Relaxed structures from a DFT study of a Ga vacancy near the interface of HfO2 on GaAs(110)

They can include metastable forms and reference structures, such as a clean host or a free molecule. Learned potentials proposed many of the starting structures, and made any amorphous part.

A periodic cell (As48Ga47H4Hf39O78, charge +1), relaxed in r2SCAN:
216
Lattice="11.3358 0 0 0 12.0234 0 -0.0142 0.5917 27.5038" pbc="T T T"
Ga 8.217 2.306 0.134
As 6.886 4.397 0.281
As 1.224 4.024 0.433
As 2.561 10.165 0.485
Ga 8.745 10.458 0.51
Ga 8.477 6.199 0.609
As 7.377 8.394 0.608
As 1.34 8.021 0.741
Ga 2.666 5.914 0.818
Ga 2.221 1.723 0.882
Ga 5.795 0.245 2.13
As 9.8 2.27 2.2
Ga 0.347 0.604 2.268
As 4.255 10.232 2.32
As 4.22 2.146 2.36
Ga 5.64 4.175 2.407
Ga 5.714 8.248 2.448
Ga 11.239 4.218 2.472
As 4.328 6.218 2.512
As 9.924 6.281 2.543
As 10.173 10.522 2.463
Ga 11.239 8.348 2.696
As 7.047 0.206 4.292
Ga 8.496 2.195 4.292
As 1.456 4.191 4.391
As 7.074 4.194 4.405
As 7.135 8.31 4.437
Ga 2.808 10.296 4.421
Ga 8.59 10.343 4.405
As 1.433 0.292 4.479
Ga 2.957 2.202 4.476
Ga 2.843 6.222 4.494
Ga 8.448 6.228 4.489
As 1.453 8.248 4.547
As 9.912 2.221 6.329
Ga 5.697 0.219 6.357
Ga 0.019 4.217 6.382
Ga 5.696 4.231 6.447
As 9.92 6.223 6.447
Ga 5.695 8.275 6.44
As 4.255 10.261 6.403
Ga 0.015 0.24 6.482
As 4.301 2.228 6.493
As 4.295 6.247 6.468
Ga -0.002 8.237 6.524
As 9.943 10.253 6.46
As 7.115 0.199 8.354
Ga 8.51 2.225 8.352
As 1.457 4.229 8.368
Ga 2.829 10.25 8.434
As 1.411 0.222 8.502
Ga 2.847 2.207 8.477
As 7.094 4.224 8.454
Ga 2.871 6.234 8.484
Ga 8.51 6.228 8.459
As 1.441 8.221 8.498
As 7.094 8.244 8.454
Ga 8.54 10.227 8.482
As 9.974 2.234 10.33
Ga 5.672 12.219 10.334
Ga 0.064 4.23 10.361
Ga 5.628 4.208 10.443
As 9.932 6.204 10.45
Ga 5.647 8.264 10.445
As 4.24 2.186 10.489
As 4.26 6.237 10.516
Ga 0.051 8.174 10.524
As 4.199 10.245 10.456
As 9.993 10.191 10.496
Ga 0.019 12.239 10.55
Ga 8.492 2.296 12.249
As 7.273 12.204 12.204
As 1.518 4.191 12.331
As 7.027 4.213 12.441
Ga 8.384 6.233 12.36
As 7.021 8.248 12.452
Ga 8.566 10.14 12.49
Ga 2.736 10.23 12.488
Ga 2.906 2.153 12.589
Ga 2.968 6.163 12.646
As 1.455 8.135 12.562
As 1.365 12.251 12.643
Ga 5.667 12.119 13.93
As 10.009 2.335 14.207
Ga 11.315 4.494 14.151
As 9.665 6.243 14.415
Ga 11.179 8.194 14.409
As 4.152 10.242 14.407
Ga 5.688 4.174 14.528
Ga 5.646 8.258 14.511
As 4.336 2.078 14.579
Ga 11.125 12.228 14.627
As 9.792 10.193 14.682
As 4.289 6.198 14.758
H 8.953 2.392 15.291
O 1.146 5.026 15.446
O 6.486 11.688 15.593
H 6.599 8.482 15.729
O 7.02 4.134 15.967
O 0.414 8.004 16.313
O 0.087 0.727 16.524
Hf 4.373 11.934 16.613
Hf 8.332 5.612 16.742
Hf 1.574 6.245 16.822
O 8.669 7.884 17.228
O 9.066 3.813 17.32
Hf 10.252 9.054 17.316
Hf 7.231 11.607 17.376
O 3.094 1.192 17.486
O 5.867 1.195 17.474
O 6.537 6.303 17.458
O 2.741 10.753 17.485
Hf 10.402 2.329 17.647
Hf 6.933 2.867 17.623
O 3.249 7.491 17.649
O 8.55 1.296 17.715
O 2.902 4.913 17.713
O 5.382 10.51 17.781
O 8.967 10.63 17.816
O 5.106 3.78 17.883
Hf 4.643 5.945 18.026
O 0.256 5.532 18.068
Hf 1.307 12.196 18.064
O 1.095 2.466 18.221
Hf 3.216 3.023 18.394
Hf 3.715 9.302 18.479
O 0.071 10.421 18.662
O 8.73 5.945 18.76
Hf 7.442 7.568 18.947
O 10.828 0.938 19.146
O 10.65 7.932 19.053
O 5.292 7.77 19.258
O 7.254 11.777 19.496
Hf 9.335 11.691 19.568
O 7.162 3.223 19.666
O 10.435 3.466 19.694
Hf 10.56 5.926 19.653
O 2.163 9.068 19.871
O 1.936 0.66 20.006
O 4.901 5.229 20.007
O 7.711 9.254 19.952
O 4.347 2.123 20.072
O 2.261 3.743 20.07
O 4.197 10.38 20.236
Hf 0.173 9.157 20.357
Hf 0.731 2.402 20.453
Hf 6.282 10.478 20.656
O 7.256 6.791 20.84
Hf 8.782 3.392 20.926
O 8.932 1.252 20.958
Hf 5.535 3.445 20.973
O 0.677 6.359 21.074
O 10.12 10.579 21.053
Hf 3.497 0.568 21.257
O 9.418 5.272 21.25
Hf 5.266 6.807 21.266
O 3.289 7.062 21.485
Hf 2.28 5.144 21.583
O 10.048 7.999 21.674
Hf 3.122 9.154 21.749
O 5.424 12.077 21.657
O 5.288 8.828 21.901
O 0.168 1.265 22.111
O 7.221 4.31 22.137
O 0.92 3.668 22.151
O 1.134 8.909 22.238
O 4.104 4.241 22.26
O 7.536 10.836 22.366
O 2.883 1.826 22.624
Hf 8.18 6.227 22.592
O 3.047 11.045 22.618
O 5.933 2.288 22.729
Hf 9.175 9.525 22.686
Hf 9.648 0.904 22.827
O 9.325 2.972 22.86
Hf 0.21 7.223 23.059
O 5.871 6.485 23.19
O 7.745 8.233 23.347
O 1.787 5.872 23.417
Hf 6.259 12.241 23.444
O 10.003 6.04 23.644
O 10.079 11.103 23.69
Hf 0.957 2.384 23.786
Hf 5.811 8.627 23.932
Hf 4.233 3.008 23.958
Hf 7.598 3.159 24.028
O 3.544 8.803 23.963
O 7.925 1.108 24.057
O 10.252 8.61 24.186
O 5.535 10.574 24.356
O 4.576 0.919 24.518
O 7.817 5.297 24.499
O 10.712 1.388 24.633
Hf 3.401 11.355 24.593
O 4.013 5 24.788
O 1.721 12.412 24.797
O 2.459 3.148 24.908
O 0.193 4.162 24.888
O 5.919 3.49 25.045
Hf 5.819 5.658 25.203
O 0.876 7.251 25.198
Hf 11.247 11.539 25.234
Hf 2.041 5.171 25.308
O 1.03 9.825 25.306
Hf 9.835 5.06 25.396
O 5.653 7.595 25.579
Hf 2.578 8.441 25.661
O 8.832 3.355 25.794
Hf 10.747 8.533 26.077
O 3.11 6.683 26.439
O 3.459 10.221 26.402
O 9.736 6.784 26.562
O 10.092 10.467 26.581
H 6.489 9.06 26.897
H 2.789 1.635 27.098
As 7.047 0.742 27.466

A periodic cell (As48Ga47H4Hf39O78, charge +1), relaxed in r2SCAN:
216
Lattice="11.3358 0 0 0 12.0234 0 -0.0142 0.5917 27.5038" pbc="T T T"
Ga 8.207 2.246 0.106
As 1.371 0.114 0.324
As 6.878 4.352 0.272
As 1.228 3.987 0.442
Ga 2.905 2.124 0.454
Ga 8.697 10.349 0.501
As 7.33 8.285 0.633
As 2.599 10.02 0.62
Ga 8.487 6.115 0.658
Ga 2.196 6.169 0.963
Ga 5.901 0.239 2.159
As 9.809 2.04 2.178
Ga 0.325 7.805 2.177
As 4.343 10.303 2.339
Ga 0.03 0.091 2.404
As 4.316 2.131 2.435
Ga 5.601 4.222 2.376
As 4.181 6.23 2.433
Ga 5.648 8.197 2.449
As 10.178 9.973 2.393
Ga 11.247 3.965 2.486
As 9.962 6.049 2.545
Ga 8.495 2.097 4.277
As 7.151 12.076 4.281
As 1.435 0.169 4.418
As 1.463 4.117 4.397
As 7.061 4.119 4.364
As 1.454 8.132 4.374
As 7.094 8.152 4.431
Ga 8.628 10.082 4.361
Ga 2.83 10.175 4.379
Ga 2.909 2.129 4.451
Ga 8.473 6.115 4.478
Ga 2.881 6.158 4.507
As 9.914 2.147 6.312
Ga 5.727 12.117 6.316
Ga 0.007 0.151 6.433
As 4.307 2.1 6.444
Ga 0.028 4.133 6.383
Ga 5.701 4.117 6.421
As 9.935 6.141 6.434
Ga 0.022 8.148 6.405
Ga 5.69 8.159 6.444
As 9.953 10.149 6.428
As 4.258 10.151 6.382
As 4.304 6.13 6.482
Ga 8.515 2.146 8.34
As 7.121 12.14 8.334
Ga 2.862 2.12 8.446
As 1.468 4.145 8.365
As 7.098 4.144 8.433
Ga 8.518 6.153 8.442
As 1.444 8.142 8.424
As 7.101 8.167 8.447
Ga 2.83 10.172 8.41
Ga 2.872 6.156 8.48
Ga 8.551 10.146 8.459
As 1.408 12.169 8.462
As 9.976 2.176 10.322
Ga 5.676 12.157 10.316
Ga 0.071 4.168 10.358
Ga 5.633 4.153 10.428
As 9.938 6.145 10.436
Ga 5.649 8.21 10.434
As 4.196 10.189 10.44
As 4.245 2.126 10.468
As 4.262 6.183 10.51
Ga 0.06 8.118 10.475
As 10.001 10.133 10.476
Ga 0.024 12.182 10.524
Ga 8.492 2.259 12.242
As 7.274 12.163 12.191
As 1.518 4.157 12.336
Ga 8.389 6.2 12.348
As 7.029 4.179 12.434
As 7.023 8.214 12.442
As 1.451 8.103 12.538
Ga 8.574 10.105 12.474
Ga 2.744 10.193 12.484
Ga 2.906 2.115 12.571
Ga 2.968 6.135 12.639
As 1.366 12.215 12.627
Ga 5.673 12.091 13.924
As 10.007 2.326 14.204
Ga 11.317 4.486 14.157
As 9.665 6.237 14.409
Ga 11.175 8.192 14.404
As 4.151 10.225 14.416
Ga 5.687 4.165 14.526
Ga 5.648 8.241 14.502
As 4.345 2.055 14.558
Ga 11.129 12.225 14.623
As 9.793 10.189 14.677
As 4.283 6.185 14.755
H 8.952 2.373 15.292
O 1.128 5.031 15.466
O 6.489 11.7 15.597
H 6.609 8.459 15.714
O 7.013 4.152 15.976
O 0.403 8.025 16.32
O 0.089 0.749 16.528
Hf 4.369 11.968 16.61
Hf 8.325 5.638 16.74
Hf 1.573 6.27 16.82
O 8.667 7.918 17.227
O 9.073 3.849 17.313
Hf 10.245 9.088 17.327
Hf 7.232 11.638 17.381
O 3.098 1.229 17.496
O 5.866 1.23 17.467
O 6.532 6.332 17.464
O 2.731 10.791 17.487
Hf 10.399 2.361 17.638
Hf 6.928 2.9 17.64
O 3.248 7.523 17.649
O 8.547 1.336 17.723
O 2.901 4.947 17.722
O 5.377 10.545 17.784
O 8.975 10.678 17.82
O 5.104 3.818 17.898
Hf 4.639 5.979 18.038
O 0.269 5.583 18.091
Hf 1.306 12.235 18.073
O 1.091 2.511 18.222
Hf 3.215 3.062 18.409
Hf 3.705 9.337 18.478
O 0.061 10.465 18.693
O 8.727 5.977 18.762
Hf 7.438 7.601 18.945
O 10.622 7.979 19.079
O 10.824 0.986 19.15
O 5.285 7.798 19.267
O 7.253 11.829 19.497
Hf 9.332 11.741 19.587
O 7.156 3.261 19.689
O 10.422 3.514 19.693
Hf 10.554 5.969 19.663
O 2.144 9.108 19.882
O 7.692 9.305 19.916
O 1.939 0.719 20.011
O 4.887 5.273 20.03
O 4.348 2.189 20.082
O 2.26 3.795 20.087
O 4.205 10.389 20.225
Hf 0.72 2.459 20.444
Hf 0.154 9.203 20.384
Hf 6.273 10.523 20.64
Hf 8.785 3.429 20.944
O 7.256 6.855 20.854
O 8.936 1.289 20.991
Hf 5.533 3.503 21.001
O 0.671 6.43 21.09
O 10.116 10.647 21.093
Hf 3.488 0.651 21.273
O 9.417 5.32 21.263
Hf 5.264 6.857 21.276
O 3.287 7.116 21.506
Hf 2.276 5.207 21.599
O 5.422 12.135 21.627
O 10.034 8.077 21.718
Hf 3.11 9.212 21.745
O 5.274 8.877 21.928
O 0.166 1.329 22.106
O 0.875 3.752 22.133
O 7.225 4.364 22.143
O 4.103 4.314 22.315
O 1.125 8.975 22.268
O 7.534 10.886 22.354
O 2.867 1.911 22.631
Hf 8.187 6.292 22.602
O 3.08 11.104 22.584
O 5.924 2.342 22.735
Hf 9.18 9.623 22.739
Hf 9.674 0.923 22.869
O 9.335 3.018 22.88
Hf 0.21 7.272 23.077
O 5.879 6.543 23.205
O 1.781 5.927 23.435
O 7.746 8.305 23.399
Hf 6.267 12.301 23.412
O 9.996 6.107 23.658
Hf 0.92 2.488 23.752
O 10.08 11.161 23.794
Hf 5.811 8.676 23.937
Hf 4.198 3.073 24.009
Hf 7.589 3.205 24.012
O 3.486 8.927 23.999
O 7.921 1.159 24.052
O 10.242 8.651 24.218
O 5.555 10.63 24.337
O 4.586 0.983 24.501
O 7.816 5.346 24.498
Hf 3.454 11.393 24.569
O 10.729 1.461 24.661
O 1.711 12.334 24.696
O 2.399 3.241 24.877
O 0.17 4.249 24.886
O 3.965 5.114 24.924
O 5.904 3.583 25.014
Hf 5.811 5.711 25.221
O 0.872 7.323 25.222
Hf 9.795 5.09 25.399
Hf 1.99 5.289 25.369
Hf 11.283 11.688 25.428
O 5.508 7.645 25.575
Hf 2.586 8.566 25.716
O 0.96 9.823 25.694
O 8.8 3.37 25.787
Hf 10.661 8.569 26.074
O 3.461 10.362 26.413
O 9.727 6.771 26.587
O 9.951 10.432 26.562
O 2.919 6.874 26.651
H 3.919 2.687 26.779
H 6.444 8.846 26.919
As 7.047 0.678 27.467

A periodic cell (As48Ga47H4Hf39O78, charge +1), relaxed in r2SCAN:
216
Lattice="11.3358 0 0 0 12.0234 0 -0.0142 0.5917 27.5038" pbc="T T T"
As 7.072 0.17 -0.001
Ga 8.242 2.349 0.106
As 1.264 0.055 0.288
As 6.885 4.428 0.29
Ga 2.869 2.049 0.424
As 1.366 4.069 0.452
Ga 8.636 10.345 0.52
As 2.817 10.156 0.596
Ga 8.374 6.308 0.677
As 1.296 8.161 0.716
Ga 2.688 6.068 0.811
As 7.072 8.462 0.869
Ga 6.151 0.55 2.217
As 9.877 2.154 2.177
Ga 0.086 0.176 2.448
As 4.315 2.155 2.423
Ga 5.689 4.254 2.428
Ga 11.318 4.096 2.457
As 9.953 6.168 2.522
As 4.332 6.291 2.543
As 9.967 10.245 2.559
Ga 11.277 8.21 2.75
Ga 5.296 8.589 2.877
Ga 8.569 2.151 4.3
Ga 3.228 9.932 4.26
As 1.65 12.022 4.348
As 7.119 0.136 4.403
As 1.47 4.071 4.409
As 7.115 4.14 4.421
Ga 2.937 2.077 4.461
Ga 2.854 6.094 4.5
Ga 8.492 6.163 4.491
As 7.092 8.189 4.536
Ga 8.532 10.164 4.529
As 1.514 8.143 4.576
As 10.012 2.092 6.306
Ga 5.684 0.139 6.413
Ga 0.045 4.128 6.399
Ga 0.152 12.105 6.382
As 4.3 2.147 6.478
Ga 5.714 4.15 6.456
As 9.956 6.143 6.455
As 4.31 6.157 6.49
Ga 0.05 8.146 6.549
As 4.306 10.144 6.464
As 9.993 10.158 6.493
Ga 5.747 8.167 6.564
Ga 8.57 2.125 8.335
As 7.14 4.128 8.441
As 1.477 4.157 8.385
As 7.151 12.145 8.368
Ga 2.867 2.138 8.476
Ga 8.552 6.14 8.474
Ga 2.901 6.152 8.504
As 1.476 8.143 8.525
As 7.153 8.156 8.537
Ga 2.856 10.171 8.462
Ga 8.584 10.152 8.514
As 1.446 12.169 8.476
As 10.003 2.175 10.33
Ga 5.699 12.164 10.343
Ga 5.664 4.144 10.437
Ga 0.09 4.171 10.379
As 4.264 2.129 10.481
As 9.961 6.141 10.467
As 4.292 6.175 10.53
Ga 0.077 8.113 10.544
Ga 5.674 8.206 10.492
As 10.026 10.135 10.519
As 4.229 10.189 10.476
Ga 0.046 12.182 10.535
Ga 8.513 2.259 12.246
As 7.293 12.169 12.208
As 1.542 4.153 12.343
As 7.049 4.173 12.438
Ga 8.403 6.195 12.368
As 7.046 8.213 12.489
Ga 8.584 10.109 12.5
Ga 2.757 10.193 12.5
Ga 2.923 2.114 12.579
As 1.477 8.097 12.578
As 1.384 12.215 12.633
Ga 2.992 6.125 12.662
Ga 5.68 12.094 13.927
As 10.027 2.332 14.203
Ga 0.002 4.49 14.157
As 9.682 6.231 14.418
Ga 11.185 8.191 14.415
As 4.166 10.224 14.421
Ga 5.7 4.157 14.52
Ga 5.66 8.244 14.535
As 4.353 2.057 14.559
Ga 11.133 12.225 14.62
As 9.806 10.19 14.678
As 4.314 6.177 14.766
H 8.972 2.38 15.291
O 1.173 5.059 15.432
O 6.499 11.699 15.588
H 6.594 8.483 15.763
O 7.017 4.138 15.958
O 0.398 8.03 16.319
O 0.068 0.741 16.515
Hf 4.354 11.965 16.607
Hf 8.319 5.633 16.737
Hf 1.547 6.273 16.828
O 8.652 7.91 17.213
O 9.05 3.84 17.317
Hf 10.228 9.086 17.319
O 6.52 6.318 17.439
Hf 7.214 11.629 17.379
O 3.07 1.224 17.47
O 5.843 1.218 17.461
O 2.716 10.785 17.469
Hf 10.378 2.354 17.635
Hf 6.908 2.89 17.622
O 3.224 7.518 17.619
O 8.524 1.328 17.709
O 2.869 4.949 17.73
O 5.359 10.538 17.767
O 8.956 10.669 17.814
O 5.076 3.808 17.853
O 0.207 5.553 18.042
Hf 4.621 5.971 18.004
Hf 1.284 12.222 18.056
O 1.066 2.501 18.204
Hf 3.191 3.054 18.387
Hf 3.69 9.327 18.458
O 0.048 10.456 18.669
O 8.7 5.976 18.752
Hf 7.409 7.597 18.926
O 10.8 0.975 19.138
O 10.623 7.964 19.05
O 5.26 7.788 19.232
O 7.23 11.819 19.492
Hf 10.53 5.955 19.64
Hf 9.307 11.735 19.581
O 7.134 3.256 19.662
O 10.403 3.502 19.684
O 2.132 9.095 19.852
O 7.671 9.296 19.905
O 1.91 0.705 19.987
O 4.327 2.174 20.046
O 4.882 5.259 19.99
O 2.233 3.774 20.066
O 4.182 10.392 20.206
Hf 0.697 2.44 20.437
Hf 0.141 9.193 20.359
Hf 6.254 10.51 20.64
O 7.225 6.839 20.826
Hf 8.757 3.425 20.924
O 8.903 1.285 20.968
Hf 5.508 3.49 20.97
O 0.647 6.405 21.052
O 10.101 10.637 21.076
Hf 3.469 0.632 21.234
O 9.388 5.315 21.239
Hf 5.235 6.836 21.254
O 3.261 7.096 21.458
Hf 2.247 5.188 21.566
O 5.394 12.125 21.621
O 10.02 8.063 21.671
Hf 3.099 9.19 21.717
O 5.259 8.861 21.886
O 0.13 1.309 22.092
O 0.861 3.73 22.127
O 7.192 4.361 22.126
O 1.115 8.946 22.23
O 4.079 4.298 22.259
O 7.503 10.884 22.349
O 2.855 1.892 22.589
Hf 8.15 6.284 22.575
O 3.017 11.088 22.55
O 5.902 2.339 22.719
Hf 9.161 9.603 22.713
Hf 9.626 0.923 22.851
O 9.294 3.012 22.855
Hf 0.168 7.269 23.041
O 5.832 6.532 23.185
O 7.716 8.291 23.326
O 1.754 5.93 23.392
Hf 6.229 12.292 23.409
O 9.96 6.088 23.63
Hf 0.9 2.447 23.746
O 9.998 11.165 23.787
Hf 5.79 8.68 23.92
Hf 4.192 3.064 23.967
Hf 7.566 3.209 24.005
O 3.503 8.88 23.956
O 7.88 1.162 24.061
O 10.217 8.631 24.168
O 5.504 10.63 24.327
O 4.54 0.971 24.485
O 7.781 5.352 24.485
Hf 3.36 11.408 24.516
O 10.671 1.474 24.624
O 1.67 12.456 24.66
O 2.383 3.232 24.845
O 3.972 5.058 24.803
O 0.136 4.271 24.928
O 5.893 3.556 25.023
Hf 5.787 5.715 25.19
O 0.829 7.295 25.188
Hf 1.994 5.261 25.291
O 0.912 9.901 25.323
Hf 9.765 5.155 25.398
Hf 11.243 11.687 25.375
O 5.699 7.652 25.574
Hf 2.479 8.533 25.626
O 8.799 3.412 25.79
Hf 10.666 8.613 26.064
O 3.336 10.345 26.33
O 3.089 6.807 26.416
O 9.637 6.877 26.583
O 9.934 10.448 26.598
H 3.894 2.59 26.765
H 6.256 9.043 27.101

A periodic cell (As48Ga47H4Hf39O78, net moment 1 μB), relaxed in r2SCAN:
216
Lattice="11.3358 0 0 0 12.0234 0 -0.0142 0.5917 27.5038" pbc="T T T"
Ga 8.188 2.264 0.09
As 1.169 0.202 0.348
As 6.894 4.375 0.294
As 1.318 4.068 0.438
Ga 2.815 2.052 0.457
Ga 8.697 10.364 0.484
Ga 8.492 6.177 0.626
As 1.421 8.23 0.739
As 7.314 8.327 0.675
Ga 2.587 6.103 0.792
Ga 5.761 0.093 2.152
As 9.794 2.188 2.192
As 4.141 10.192 2.254
Ga 0.005 0.224 2.445
As 4.293 2.105 2.425
Ga 11.3 4.09 2.445
Ga 5.644 4.165 2.401
As 4.308 6.203 2.496
Ga 5.629 8.278 2.493
As 9.955 6.157 2.552
Ga 11.308 8.202 2.627
As 9.958 10.243 2.565
As 7.039 0.148 4.326
Ga 8.483 2.135 4.286
Ga 2.905 2.15 4.438
As 1.451 4.153 4.406
As 7.066 4.159 4.412
Ga 2.88 10.212 4.352
As 1.429 0.198 4.454
Ga 2.849 6.184 4.47
Ga 8.467 6.16 4.482
As 7.072 8.2 4.483
Ga 8.482 10.204 4.494
As 1.452 8.207 4.555
As 9.901 2.176 6.33
Ga 5.678 0.159 6.363
Ga 0.011 4.166 6.381
Ga 5.679 4.164 6.441
As 4.238 10.203 6.421
Ga 0.011 0.181 6.458
As 4.265 2.168 6.47
As 4.265 6.184 6.482
As 9.917 6.182 6.46
Ga 0.007 8.184 6.518
Ga 5.665 8.197 6.472
As 9.928 10.2 6.486
Ga 8.505 2.176 8.353
As 1.44 4.189 8.375
Ga 2.829 10.206 8.441
As 7.101 12.186 8.362
As 1.398 0.184 8.496
Ga 2.84 2.163 8.468
As 7.079 4.182 8.451
Ga 2.86 6.185 8.494
Ga 8.502 6.184 8.458
As 1.431 8.186 8.51
As 7.085 8.206 8.473
Ga 8.537 10.184 8.501
As 9.966 2.205 10.332
Ga 5.668 12.189 10.346
Ga 0.058 4.197 10.368
Ga 5.625 4.175 10.446
As 4.229 2.159 10.483
As 4.251 6.212 10.52
As 9.922 6.177 10.452
Ga 0.047 8.142 10.538
Ga 5.643 8.233 10.457
As 4.19 10.221 10.468
As 9.985 10.167 10.511
Ga 0.021 12.207 10.555
As 7.267 12.19 12.21
Ga 8.494 2.278 12.257
As 1.516 4.174 12.329
As 7.025 4.197 12.437
Ga 8.382 6.215 12.364
As 7.02 8.236 12.457
Ga 8.566 10.127 12.51
Ga 2.733 10.21 12.502
Ga 2.906 2.133 12.591
As 1.446 8.12 12.573
Ga 2.968 6.144 12.655
As 1.359 12.236 12.651
Ga 5.668 12.103 13.947
As 10.013 2.344 14.202
Ga 11.322 4.503 14.153
As 9.666 6.245 14.408
Ga 11.17 8.198 14.429
As 4.153 10.23 14.412
Ga 5.695 4.161 14.534
Ga 5.643 8.246 14.512
As 4.338 2.071 14.569
Ga 11.114 12.232 14.648
As 4.298 6.186 14.743
As 9.783 10.198 14.681
H 8.961 2.414 15.286
O 1.171 5.081 15.409
O 6.486 11.682 15.597
H 6.599 8.477 15.722
O 7.027 4.129 15.946
O 0.399 8.031 16.314
O 0.082 0.723 16.516
Hf 4.371 11.927 16.64
Hf 8.331 5.63 16.742
Hf 1.564 6.263 16.834
O 8.663 7.904 17.209
O 9.07 3.833 17.307
O 6.528 6.307 17.418
Hf 10.244 9.075 17.351
Hf 7.248 11.629 17.387
O 3.079 1.194 17.474
O 5.852 1.203 17.467
O 2.738 10.755 17.49
Hf 6.923 2.876 17.617
O 3.231 7.498 17.625
O 8.522 1.33 17.661
Hf 10.388 2.342 17.665
O 2.885 4.928 17.711
O 5.086 3.786 17.837
O 5.379 10.52 17.785
O 8.998 10.681 17.817
O 0.219 5.538 18.031
Hf 4.64 5.95 18.015
Hf 1.292 12.191 18.072
O 1.078 2.467 18.209
Hf 3.204 3.026 18.388
Hf 3.706 9.296 18.498
O 8.712 5.964 18.744
O 0.086 10.415 18.681
Hf 7.414 7.589 18.93
O 10.799 0.931 19.136
O 10.622 7.946 19.063
O 5.28 7.771 19.215
O 7.253 11.813 19.484
Hf 10.547 5.937 19.642
Hf 9.319 11.693 19.637
O 7.165 3.222 19.652
O 10.422 3.468 19.679
O 2.161 9.066 19.871
O 7.703 9.304 19.862
O 1.925 0.679 19.996
O 4.332 2.147 20.036
O 4.956 5.233 19.96
O 2.246 3.759 20.052
O 4.199 10.394 20.231
Hf 0.176 9.148 20.388
Hf 0.721 2.413 20.458
Hf 6.282 10.492 20.654
O 7.257 6.84 20.82
Hf 8.779 3.409 20.94
O 8.943 1.264 20.985
Hf 5.533 3.449 20.955
O 0.666 6.403 21.035
O 10.155 10.6 21.1
Hf 3.495 0.563 21.246
O 9.416 5.298 21.227
Hf 5.269 6.783 21.273
O 3.295 7.051 21.388
Hf 2.26 5.181 21.554
O 5.441 12.138 21.597
O 10.044 8.044 21.709
O 5.318 8.821 21.84
Hf 3.138 9.149 21.769
O 0.174 1.29 22.114
O 0.906 3.694 22.126
O 7.229 4.364 22.112
O 4.118 4.302 22.224
O 1.146 8.92 22.246
O 7.578 10.899 22.309
O 2.94 1.844 22.611
Hf 8.19 6.292 22.581
O 3.073 11.047 22.604
O 5.962 2.345 22.697
Hf 9.199 9.583 22.761
Hf 9.673 0.903 22.886
O 9.334 3.008 22.859
Hf 0.205 7.261 23.094
O 5.887 6.505 23.184
O 7.729 8.29 23.318
O 1.78 5.903 23.374
Hf 6.283 12.303 23.391
O 10.003 6.051 23.617
Hf 0.939 2.44 23.788
O 3.568 8.609 23.845
O 10.042 11.15 23.82
Hf 5.761 8.656 23.909
Hf 4.238 3.078 23.956
Hf 7.605 3.211 24.005
O 7.926 1.164 24.064
O 10.239 8.6 24.218
O 5.538 10.622 24.207
O 4.684 1.039 24.536
O 7.827 5.347 24.486
O 10.698 1.46 24.639
Hf 3.434 11.523 24.576
O 1.7 12.518 24.712
O 2.444 3.256 24.833
O 4.02 5.086 24.78
O 0.192 4.234 24.913
O 5.931 3.564 25.015
Hf 5.834 5.71 25.204
O 0.874 7.266 25.186
Hf 2.054 5.311 25.291
O 0.964 9.884 25.295
Hf 9.828 5.106 25.389
Hf 11.307 11.673 25.416
O 5.734 7.643 25.578
Hf 2.613 8.626 25.646
O 8.817 3.393 25.798
Hf 10.781 8.575 26.107
O 3.529 10.294 26.081
O 3.114 6.812 26.436
O 9.742 6.796 26.589
O 10.03 10.431 26.626
H 3.852 2.618 26.808
H 6.419 8.888 26.969
As 7.03 0.688 27.49
